η-AuSn4(010) surface [Ccce, orthorhombic], film thickness 5.9 Å by SOGGA (remark: doubtful) -> electronic DOS in a window of about ±0.2 eV centered on the Fermi energy 0.533 states/eV per atom
PrAl2Si2 [P-3m1, trigonal] by PBEsol+SOC -> electronic DOS in a window of about ±0.2 eV centered on the Fermi energy 1.452 states/eV per atom, maximum atom-resolved spin moment 1.965 μ_B, largest single-atom μ_orb (magnitude) 1.419 μ_B
VWPd4(110) surface [P4/mmm, tetragonal], film thickness 5.8 Å by HSE06 -> electronic DOS in a window of about ±0.2 eV centered on the Fermi energy 0.546 states/eV per atom
Pd3Te2, (010)-oriented slab, thickness ~11 Å, Se replacing the outermost Te atoms by HSE03 -> electronic DOS in a window of about ±0.2 eV centered on the Fermi energy 0.519 states/eV per atom
hexagonal W2N3, isolated sheet, 1-layer by r²SCAN+D3(BJ) -> electronic DOS in a window of about ±0.2 eV centered on the Fermi energy 0.358 states/eV per atom
TiW4(110) surface [I4/m, tetragonal], film thickness 14.9 Å by r²SCAN+rVV10 -> electronic DOS in a window of about ±0.2 eV centered on the Fermi energy 0.729 states/eV per atom
NbPtGe(010) surface [Pnma, orthorhombic], film thickness 7.9 Å by r²SCAN+SOC -> electronic DOS in a window of about ±0.2 eV centered on the Fermi energy 0.763 states/eV per atom
La2IrAg [R-3m, rhombohedral] by BEEF-vdW (remark: doubtful) -> electronic DOS in a window of about ±0.2 eV centered on the Fermi energy 0.422 states/eV per atom
CaRh2Ge2(100) surface [P4/nmm, tetragonal], film thickness 4.2 Å by HSE06 -> electronic DOS in a window of about ±0.2 eV centered on the Fermi energy 0.440 states/eV per atom
YTe2, (100)-oriented slab, thickness ~11 Å, Se replacing the outermost Te atoms by HSEsol (remark: doubtful) -> electronic DOS in a window of about ±0.2 eV centered on the Fermi energy 0.288 states/eV per atom
Ca2ScCu9 [C2/m], (100) surface, 12.2 Å film by HSE06 -> electronic DOS in a window of about ±0.2 eV centered on the Fermi energy 0.370 states/eV per atom
YbAl2Ge2 [P-3m1, trigonal] by WC -> electronic DOS in a window of about ±0.2 eV centered on the Fermi energy 1.167 states/eV per atom
MnPd4(001) surface [I4/m, tetragonal], film thickness 7.8 Å by PBEsol (remark: not the ground state) -> electronic DOS in a window of about ±0.2 eV centered on the Fermi energy 1.070 states/eV per atom, spin polarization around the Fermi energy 20.67 %, maximum atom-resolved spin moment 4.152 μ_B
Ta4W3Mo4(110) surface [C2/m, monoclinic], film thickness 8.9 Å by SG4 -> electronic DOS in a window of about ±0.2 eV centered on the Fermi energy 0.803 states/eV per atom
Hf2Au3Cu [P4mm, tetragonal] by HSE06 -> electronic DOS in a window of about ±0.2 eV centered on the Fermi energy 0.342 states/eV per atom
Y4Ag2InGa(11-20) surface [R-3m, rhombohedral], film thickness 5.1 Å by HSE06 -> electronic DOS in a window of about ±0.2 eV centered on the Fermi energy 0.648 states/eV per atom
LaPtGa2Al(100) surface [Imm2, orthorhombic], film thickness 4.3 Å by BEEF-vdW -> electronic DOS in a window of about ±0.2 eV centered on the Fermi energy 0.928 states/eV per atom
WRu5 [P-62m, hexagonal] by r2SCAN -> electronic DOS in a window of about ±0.2 eV centered on the Fermi energy 0.734 states/eV per atom
B19 WIr [Pmma], (001) surface, 9.6 Å film by r2SCAN -> electronic DOS in a window of about ±0.2 eV centered on the Fermi energy 0.830 states/eV per atom
Nb2Co3Sn [P63/mmc], (10-10) surface, 8.6 Å film by LDA -> electronic DOS in a window of about ±0.2 eV centered on the Fermi energy 1.308 states/eV per atom
Ru2NiCuAl4(100) surface [I4mm, tetragonal], film thickness 8.0 Å by PBEsol -> electronic DOS in a window of about ±0.2 eV centered on the Fermi energy 0.549 states/eV per atom
Pd2Al, (001) film, about 15 Å thick, with Au for the outermost Pd by PBEsol (remark: doubtful) -> electronic DOS in a window of about ±0.2 eV centered on the Fermi energy 0.358 states/eV per atom
Mn6Ge2P(10-10) surface [P-62m, hexagonal], film thickness 10.9 Å by PBEsol -> electronic DOS in a window of about ±0.2 eV centered on the Fermi energy 0.993 states/eV per atom, spin polarization around the Fermi energy 15.67 %, maximum atom-resolved spin moment 2.834 μ_B
Ni2Cu7 [P-31m], (10-10) surface, 11.2 Å film by r2SCAN -> electronic DOS in a window of about ±0.2 eV centered on the Fermi energy 0.643 states/eV per atom